First-principles data

Al1 Be1 Ga1 Te4 (I-4), under biaxial strain of +1.6% in the (001) plane
functional: evGW0@r²SCAN
theoretical band-gap energy: 2.18 eV

lithium phosphate (I-42m)
functional: r2SCAN
ε(0): 5.4

rock-salt TaC (Fm-3m), -1.6% biaxial strain in the (110) plane
functional: N12
theoretical band-gap energy: 0.00 eV

Ni2 Te1 Y2 (P-6m2), under biaxial strain of -1% in the (0001) plane
functional: PBEsol
N(E) within ~0.2 eV of E_F: 1.160 states/eV per atom
E_strained − E_unstrained: 1.771 meV per atom
avg. in-plane stress (+ = tension): -1.321 GPa

ZrTiN2 (Pmmn)
functional: PET-OMAD-S (machine-learned potential)
V/N: 10.6 Å^3/atom

ordered GaAs0.5Sb0.5 (P3m1)
functional: r²SCAN0
theoretical E_g (direct): 0.972 eV
experimental value: GaAs0.5Sb0.5 (alloy, F-43m): band gap 0.81 eV

B1 Cl1 Se1 (Amm2), uniaxially strained by -1% along [010]
functional: LDA
softest optical mode frequency at q = 0 (negative if unstable): 69.30 cm-1

Bi2 Cs2 O5 (P1)
functional: r2SCAN
directionally averaged long-wavelength refractive index: 1.912

PtMn (P4/mmm), +2.25% biaxial strain in the (110) plane
functional: SCAN
net spin moment: 0.00 μB per atom

beta1-Cu3Al (Fm-3m), under biaxial strain of +1% in the (111) plane
functional: r2SCAN
a-axis length: 5.813 Å
crystallographic density D_x: 7.359 g/cc
mean nearest-neighbor separation: 2.493 Å
shortest Cu–neighbor distance in the first coordination shell: 2.493 Å
longest center-to-vertex distance in the Cu coordination polyhedron: 2.525 Å
out-of-plane strain normal to (111): -0.409 %
experimental value: unstrained Cu3Al (β1, BiF3 type, Fm-3m): a = 5.84 Å (listed for 300-600 C)

Sn3CdO4 (Amm2), on the lattice of Sn3ZnO4
functional: LAK
N(E) within ~0.2 eV of E_F: 0.031 states/eV per atom

Al3PAs2 (I-4m2), -2% biaxial strain in the (001) plane
functional: PBEsol+D3
V/N: 21.4 Å^3/atom

SnSi3 (P-4m2), at 1 GPa
functional: GFN1-xTB (tight binding)
softest optical mode frequency at q = 0 (negative if unstable): 68.83 cm-1

O1 Se2 Sr3 (P-3m1), in the Sr3OS2 lattice
functional: MS2
theoretical E_g (direct): 2.835 eV

Rb2 Se4 Ta1 Tl1 (I-42m)
functional: r²SCAN+D3(BJ)-ATM
harmonic mean of the directional hole effective masses: 1.010 m₀

Cd1 Mg2 Te6 Zn3 (P3m1)
functional: r²SCAN+D4
harmonic mean of the directional hole effective masses: 0.362 m₀

europium oxychloride (R-3m)
functional: PBEsol
net spin moment: 2.00 μB per atom

Cd2AlPN4 (Pmn21)
functional: PBEsol
softest optical mode frequency at q = 0 (negative if unstable): 78.41 cm-1

MgCN2 (R-3m)
functional: r2SCAN
remark: without LO-TO splitting
highest Γ-point phonon frequency: 2176 cm-1

Ag1 Ba1 Si3 (I4mm)
functional: PBEsol
basal-plane resistivity scaling figure of merit (ρ_0λ): 14.39 10⁻¹⁶ Ω m²
ρ × λ parallel to the c axis: 58.28 10⁻¹⁶ Ω m²
Poisson's ratio from the Hill-averaged bulk and shear moduli: 0.259
longitudinal sound velocity v_l (polycrystalline): 5.040 km s⁻¹
shear sound speed (polycrystalline): 2.875 km s⁻¹
θ_D from the mean sound velocity: 349.2 K

Au2 Cd1 Se2 Si1 Te2 (C2)
functional: SevenNet-0+D3(BJ) (machine-learned potential)
remark: without LO-TO splitting
highest Γ-point phonon frequency: 385 cm-1

CuGa3Sb2Te2 (P-4m2)
functional: WC
remark: doubtful: it includes the strain energy of another functional's geometry
heat of formation: -0.18 eV/atom

B1 In3 N3 P1 (P3m1)
functional: PBEsol
remark: without LO-TO splitting
highest Γ-point phonon frequency: 902 cm-1

Cu1 Lu1 O2 (R-3m), under biaxial strain of -1% in the (10-10) plane
functional: PBEsol
theoretical band-gap energy: 2.50 eV

Co2 In3 Ni1 (P4/mmm)
functional: PBEsol
shear sound speed (polycrystalline): 2.423 km s⁻¹
θ_D from the mean sound velocity: 330.0 K

Ga1 Lu1 Na2 S4 (I-4), in the LuAg2GaS4 lattice
functional: DD-RSH-CAM
theoretical E_g (direct): 5.254 eV

Au4 Y1 (I4/mmm)
functional: vdW-DF-cx
V/N: 20.0 Å^3/atom

ordered Sc0.2In0.4Ga0.4N (R3m)
functional: r2SCAN
V/N: 13.7 Å^3/atom

TlHSe (Pm)
functional: HSE06
theoretical E_g (direct): 1.568 eV
harmonic mean of the directional hole effective masses: 0.245 m₀

Pt3S2O2Te2 (Cm)
functional: PBEsol
average distance d_avg from O to the 3 nearest atoms: 2.267 Å

Cu1 Si1 Sr1 (P63/mmc)
functional: PBEsol
electrical resistivity at 300 K: 22.9 micro-ohm cm

ordered CsMgP0.5As0.5 (P4mm)
functional: PBEsol
V/N: 29.2 Å^3/atom